We ran B2GP-PLYP-D3(BJ)//ωB97X-D3(BJ) on the gas-phase dissociative electron attachment e⁻ + TiCl(OMe)3 → Ti(OMe)3⁻ + Cl (remark: not checked against measurements) and found that its thermochemical threshold energy at 0 K is 4.45 eV.